First-principles data

LC-ωPBE-D3(BJ)/SMD//B3LYP-D4 predicts that the aqueous-phase reaction of H3PO4 with Si(OH)3-SiH3 (Si cluster model) that breaks the Si-Si bond (3 extra explicit H2O, [etchant] = 1 M, associative pathway) (remark: this method missed its lab check) has an activation free energy at 25 °C (largest rise from the reactants or any earlier minimum) of 113.7 kJ/mol and a base-10 logarithm of the per-bond Eyring rate in s⁻¹ at 25 °C and an etchant concentration of 1 mol L⁻¹ of -7.1.